Calculated properties

With r²SCAN+D3(BJ)-ATM, we obtain for Te on the Be site in orthorhombic beryllium silicon nitride (1 in 8) a substitutional energy of 11.0 eV.
With HISS, we obtain for a neutral vacant F site (next to 1 Cd) in CsK₂CdF₅ (Immm) (36-atom cell) a calculated widest gap in the density of states around E_F of 4.757 eV, a calculated energy separation between the highest filled and lowest empty states of 1.640 eV, a net spin magnetic moment per cell of 1 Bohr magnetons and a maximum local spin moment of 0.127 Bohr magnetons.
Calculations on CdIn₂SnAs₄ (I4̄2m) with GAM (remark: doubtful: the k-points may have missed a band edge, or a crossing of bands) yield a calculated energy separation between the highest filled and lowest empty states of 0.077 eV.
Calculations on the (010) facet of Ba₂Al (C2/m) (9.1 Å film) with vdW-DF2 yield a density of states N(E) averaged over approximately E_F ± 0.2 eV of 1.325 states/eV per atom.
With r²SCAN+SOC, we obtain for Sb on the Bi site in Pt₅GaBi (P4/mmm) (1 in 4) a density of states N(E) averaged over approximately E_F ± 0.4 eV of 0.351 states/eV per atom.
Calculations on the (110) facet of Zr₃ZnN (Cmcm) (12.7 Å film) with vdW-DF-cx (remark: doubtful: it includes the strain energy of another functional's geometry) yield a γ_surf of 2.5 J/m².
With r2SCAN, we obtain for MgRhCoSi (F-43m) a density of states N(E) averaged over approximately E_F ± 0.2 eV of 0.388 states/eV per atom and a mean magnitude of the group velocity on the Fermi surface of 3.540 10⁵ m/s.
Calculations on the (100) facet of GaAl₄As₅ (I4̄m2) (8.0 Å film) with LDA (remark: doubtful: it includes the strain energy of another functional's geometry) yield a γ_surf of 0.9 J/m².
With EV93, we obtain for a (112̄0) surface slab of LiCrSe₂ (about 7 Å thick ({110} on the underlying cubic axes), with Cu for the outermost Li) a VBM depth below vacuum of 4.4 eV.
Calculations on CsAsH₂ (Cm) with SCAN+rVV10 (remark: doubtful) yield a m_h* (harmonic average over directions) of 2.203 m_e.
Calculations on the (112̄0) facet of NiAg₂Cu₄ (R3m) (5.3 Å film) with HSEsol yield a density of states N(E) averaged over approximately E_F ± 0.2 eV of 0.271 states/eV per atom, a near-E_F spin polarization of -1.19 % and a maximum local spin moment of 1.026 Bohr magnetons.
Calculations on VNbO₄ (P2/c) with r2SCAN yield an E_form of -2.8 eV atom⁻¹.